Simulation summary

Crystal; Case; Method; WF [eV]
VCl3; sheet, +4.5% biaxial strain in its plane; DFT (PBE); 5.76